DFT results

According to r²SCAN+rVV10, Cs2Pb2S3 (P21/c) has a calculated least direct gap with spin-orbit coupling of 1.59 eV.
At the DFT-r2SCAN level, B4TeO8 (#15) shows a calculated least direct gap with spin-orbit coupling of 4.54 eV.